Computed values

Cd5BeSe4Te2 in #156 by DFT (r2SCAN) -> C11 46.25 GPa, C12 55.38 GPa, C13 36.03 GPa, C33 94.58 GPa, C44 11.76 GPa
TiAl2Pt in #123 by DFT (PBEsol) -> average DOS within approximately ±0.2 eV of the Fermi level 0.519 states/eV per atom, mean magnitude of the group velocity on the Fermi surface 4.659 10⁵ m/s
ZrIr2Pd in #123 by DFT (PBEsol) -> enthalpy of formation -0.7 eV atom⁻¹
UCo4Ga in F-43m by DFT (r2SCAN) -> average DOS within approximately ±0.2 eV of the Fermi level 1.039 states/eV per atom
Mg5Y3 in #139 by DFT (r2SCAN) -> crystallographic density D_x 3.076 g/cc, nearest-neighbor distance averaged over all atoms 3.196 angstrom, cell parameter a 5.246 angstrom, cell length c 15.23 angstrom, mean first-shell distance ⟨R⟩ for the Y site 3.424 angstrom
Pb2AgCuS2F2 in #115 by optB88-vdW -> effective mass of electrons 0.85 m_0
MgCd7S5Se3 in #156 by hybrid DFT (HSE06) -> computed band gap 1.8 eV
CdNiO2 in #47, in the unit cell of MgNiO2 by DFT (r2SCAN) -> computed band gap 0.7 eV